Calculated properties

Formula  System  Theory  Remark  ¹⁷O quadrupolar coupling constant C_Q [MHz]
InGaZnO4 (amorphous, low density, 5.53 g/cm³)  O atom (bonded to 2 In, 1 Ga and 1 Zn at 1.89 to 2.26 Å), pristine, quenched model 8  LAK on r²SCAN geometries  such values missed their lab check; a learned potential made the glass; the sign means little, as η is near 1  2.79